According to r2SCAN+rVV10, EtSH adsorbed on α-cristobalite SiO2(101) with 2.4 OSiMe3 and 2.4 OH per nm² (coverage 0.61 per nm², intact) (remark: one of several forms of this termination) has a slab deformation energy of 0.13 eV, a deformation energy of the adsorbate of 0.00 eV, a ΔE_int of the deformed adsorbate and slab of -0.66 eV and a nonlocal correlation contribution to the adsorption energy (dispersion) of -0.31 eV.
According to r2SCAN+rVV10, adsorbed NH3 on hydroxylated alpha-Al2O3(0001), 15.3 bridging OH/nm² (molecularly adsorbed at 0.73 per nm²) has a slab deformation energy of 0.05 eV, a deformation energy of the adsorbate of 0.00 eV, a ΔE_int of the deformed adsorbate and slab of -0.59 eV, a nonlocal correlation contribution to the adsorption energy (dispersion) of -0.11 eV, a zero-point vibrational energy difference upon adsorption of 0.08 eV and a top harmonic vibrational wavenumber of the adsorbate of 3600 cm⁻¹.
According to r2SCAN+rVV10, MoF6 adsorbed on fluorinated monoclinic HfO2(001) with 7.6 bridging F per nm² (molecularly adsorbed at 0.95 per nm²) (remark: partly dissociated, with a bond stretched by over 18%; one of several forms of this termination; the surface is metastable, as it has a lower form; at best metastable, as a reacted form is lower in r2SCAN+rVV10) has a slab deformation energy of 1.94 eV, a deformation energy of the adsorbate of 3.43 eV, a ΔE_int of the deformed adsorbate and slab of -7.02 eV and a nonlocal correlation contribution to the adsorption energy (dispersion) of -0.53 eV.
At the r2SCAN+rVV10 level, phenol adsorbed on Si(100)-(2×1), with one H on each dimer atom (molecularly adsorbed at 0.85 per nm²) shows a slab deformation energy of 0.01 eV, a deformation energy of the adsorbate of 0.00 eV, a ΔE_int of the deformed adsorbate and slab of -0.35 eV and a nonlocal correlation contribution to the adsorption energy (dispersion) of -0.24 eV.